Calculations on an O atom (bonded to 1 In, 1 Ga and 1 Zn at 1.81 to 2.05 Å) in a-InGaZnO4 model prepared by cooling at 3 K/ps (defect-free, quenched sample 3) with DFT (r2SCAN) (remark: such values missed their lab check; a learned potential made the glass) yield a ¹⁷O quadrupole coupling constant (C_Q) of 5.67 MHz and an electric field gradient asymmetry parameter of 0.19.